Calculated properties

the Ba-Ag-In-Sn compound Ba2Ag3In4Sn (P-4m2, no. 115) was studied in r2SCAN, where its electronic density of states at the Fermi level N(E_F) equals 0.47 per eV per atom.